First-principles data

## monoclinic Ba3Ge2Bi3 [C2/m, #12]
r2SCAN+rVV10 results
occupied Bi 6s band center relative to the Fermi level: -10.59 eV
n(Bi 6p) per atom summed over filled states: 4.0
occupied Bi 6p band center relative to the Fermi level: -2.02 eV

## monoclinic Bi3Te2Se2 [C2/m, #12]
r2SCAN+rVV10 results
occupied Te 5p band center relative to the Fermi level: -3.08 eV
n(Se 4p) per atom summed over filled states: 4.5
occupied Se 4p band center relative to the Fermi level: -3.57 eV

## rhombohedral Y8GaP3Te4 [R-3m, #166]
r2SCAN+rVV10 results
occupied P 3p band center relative to the Fermi level: -3.21 eV
n(Te 5s) per atom summed over filled states: 1.6
occupied Te 5s band center relative to the Fermi level: -12.28 eV
n(Te 5p) per atom summed over filled states: 4.6
occupied Te 5p band center relative to the Fermi level: -3.89 eV

## orthorhombic Yb2CdSb2 [Cmc2_1, #36]
r2SCAN+rVV10 results
occupied Sb 5s band center relative to the Fermi level: -9.97 eV
n(Sb 5p) per atom summed over filled states: 3.9
occupied Sb 5p band center relative to the Fermi level: -2.97 eV

## monoclinic K2TlSnBr6 [P2_1/c, #14]
r2SCAN+rVV10 results
occupied Sn 5s band center relative to the Fermi level: -6.39 eV
n(Sn 5p) per atom summed over filled states: 1.7
n(Br 4p) per atom summed over filled states: 5.5
occupied Br 4p band center relative to the Fermi level: -2.83 eV

## orthorhombic In7Bi3 [Cmmm, #65]
r2SCAN+rVV10 results
occupied Bi 6p band center relative to the Fermi level: -2.84 eV

## trigonal Sc3AsP2 [P-3m1, #164]
r2SCAN meta-GGA results
occupied P 3p band center relative to the Fermi level: -2.66 eV

## tetragonal PuTe2 [P4/nmm, #129]
r2SCAN+rVV10 results
occupied Te 5p band center relative to the Fermi level: -3.14 eV

## monoclinic Ba3In4Bi2 [C2/m, #12]
r2SCAN+rVV10 results
occupied Bi 6s band center relative to the Fermi level: -10.79 eV
n(Bi 6p) per atom summed over filled states: 4.1
occupied Bi 6p band center relative to the Fermi level: -2.15 eV

## monoclinic ZnGa4Bi [C2/m, #12]
r2SCAN meta-GGA results
occupied Bi 6s band center relative to the Fermi level: -10.55 eV
n(Bi 6p) per atom summed over filled states: 3.0
occupied Bi 6p band center relative to the Fermi level: -2.72 eV

## rhombohedral NiGaTe [R-3m, #166]
r2SCAN+rVV10 results
occupied Te 5s band center relative to the Fermi level: -11.61 eV
n(Te 5p) per atom summed over filled states: 4.1
occupied Te 5p band center relative to the Fermi level: -3.52 eV

## CsNiUSe3 [Cmcm]
r2SCAN+rVV10 results
occupied U 5f band center relative to the Fermi level: -0.78 eV
n(Se 4p) per atom summed over filled states: 4.6
occupied Se 4p band center relative to the Fermi level: -3.20 eV

## monoclinic InTi5Te8 [C2/m, #12]
r2SCAN+rVV10 results
occupied Te 5s band center relative to the Fermi level: -11.67 eV
n(Te 5p) per atom summed over filled states: 4.5
occupied Te 5p band center relative to the Fermi level: -3.31 eV

## hexagonal IrIn6Sb2 [P-62m, #189]
r2SCAN+rVV10 results
occupied Sb 5s band center relative to the Fermi level: -9.18 eV
n(Sb 5p) per atom summed over filled states: 3.3
occupied Sb 5p band center relative to the Fermi level: -3.17 eV

## tetragonal CaLa4Te5 [I4/mmm, #139]
r2SCAN+rVV10 results
occupied Te 5p band center relative to the Fermi level: -3.94 eV

## orthorhombic La2GeP [Cmcm, #63]
r2SCAN+rVV10 results
occupied Ge 4p band center relative to the Fermi level: -2.34 eV
n(P 3p) per atom summed over filled states: 3.8
occupied P 3p band center relative to the Fermi level: -2.29 eV